Within HSE06, VOI (space group Pmmn) is found to have a calculated band gap E$_{g}$ of 1.69 eV.

Within r2SCAN, FeSiB (space group C2/m) is found to have a calculated band gap E$_{g}$ of 0.00 eV.

Within r2SCAN, SrMg$_{5}$In (space group P4/nmm) (no spin) is found to have a calculated band gap E$_{g}$ of 0.00 eV.

Mg$_{2}$(CH$_{2}$O$_{2}$N)(BO$_{3}$) (space group C2) was studied in HSE06, where its calculated band gap E$_{g}$ equals 6.19 eV.

Cr2Si (space group Pmmn) was studied in r2SCAN+rVV10, where its calculated band gap E$_{g}$ equals 0.00 eV.

Within r2SCAN+U, BaFe$_{2}$TiO$_{6}$ (space group R3m) is found to have a calculated band gap E$_{g}$ of 0.46 eV.

Within r2SCAN, NiGa$_{3}$O$_{3}$ (space group P1) is found to have a calculated band gap E$_{g}$ of 0.00 eV.

Within HSE06, FeRhO$_{3}$ (space group P6$_{3}$/mmc) is found to have a calculated band gap E$_{g}$ of 2.18 eV.

Within r2SCAN+rVV10, CdBr$_{2}$Cl$_{3}$ (space group P$\bar{1}$) is found to have a calculated band gap E$_{g}$ of 1.65 eV.

Within r2SCAN, Lu$_{2}$Zn$_{2}$O$_{5}$ (space group Pca2$_{1}$) is found to have a calculated band gap E$_{g}$ of 1.66 eV.

Fe$_{4}$AlGeO$_{8}$ (space group P2$_{1}$3) was studied in HSE06, where its calculated band gap E$_{g}$ equals 1.83 eV.

Mn(SH)Br (space group Pmn21) was studied in HSE06, where its calculated band gap E$_{g}$ equals 3.67 eV.